Computed values

4H-CSi, interstitial Si, 4H polytype, charge +1, spin 1/2, about C1 symmetry, nucleus: Si with 3 C at 1.84 to 1.86 Å and 6 Si at 2.31 to 2.36 Å, part of the defect, 2.36 Å from the atom with the most spin | HSE (remark: this charge is never the stable one; probably depends on the cell's size; sensitive to the k-mesh; the isotropic part lacks core polarization) | isotropic ²⁹Si hyperfine coupling a: -20.8 MHz | axial ²⁹Si hyperfine coupling b (A∥ = a + 2b): -2.79 MHz
c-Si, Be at a substitutional site, charge -1, spin 1/2, about Cs symmetry, nucleus: Si with 4 Si at 2.36 to 2.38 Å, 5.78 Å from the atom with the most spin, mean of 2 alike | HSE (remark: probably depends on the cell's size; the isotropic part lacks core polarization) | isotropic ²⁹Si hyperfine coupling a: -12.0 MHz | axial ²⁹Si hyperfine coupling b (A∥ = a + 2b): -5.16 MHz